Simulation summary

[transition-state theory on HSE06-D3(BJ)//r2SCAN+rVV10 with a ωB97M-V cluster correction] (101) face of α-cristobalite (SiO2) bearing 4.9 single silanols (≡Si–OH) per square nanometre, reaction O-GaMe2* + MeNH2 → O-GaMe(NHMe)* + CH4 (co-reactant's ligand exchange; following O-H* + GaMe3 → O-GaMe2* + CH4; the grafted Ga is bonded to one O and one OH of the surface), 1.63 nm² supercell (remark: r2SCAN+rVV10 missed its lab check on barriers): decadic logarithm of the unimolecular rate constant (s⁻¹) for reaction of the adsorbed complex at 100 °C = -6.4, decadic logarithm of the unimolecular rate constant (s⁻¹) for reaction of the adsorbed complex at 200 °C = -2.5, decadic logarithm of the unimolecular rate constant (s⁻¹) for reaction of the adsorbed complex at 300 °C = 0.1, decadic logarithm of the unimolecular rate constant (s⁻¹) for reaction of the adsorbed complex at 400 °C = 1.8